With LC-ωPBE-D3(BJ)/SMD//B3LYP-D4, we obtain for the splitting of the Ge-H bond of the SiGe model compound GeH2(SiH3)-H by the F⁻ anion in water (3 further explicit waters, etchant at 1 mol/L, direct path with no adduct) (remark: this method missed its lab check; ωB97M-V's barriers for Ge and SiGe are far above those from measured etch rates) a log10(k_Eyring/s⁻¹) per bond at 25 °C with 1 mol/L etchant of -17.8. With r2SCAN-D4/SMD//B3LYP-D4, we obtain for the aqueous cleavage of the Si-Ge bond of SiH2(OH)-GeH3 (a cluster model of SiGe) by water (helped by H3PO4) (3 further explicit waters, etchant at 1 mol/L, direct path with no adduct) (remark: this method missed its lab check; the change with temperature is unreliable; ωB97M-V's barriers for Ge and SiGe are far above those from measured etch rates) a log10(k_Eyring/s⁻¹) per bond at 80 °C with 1 mol/L etchant of -2.4 and a log10(k_Eyring/s⁻¹) per bond at 160 °C with 1 mol/L etchant of -1.3.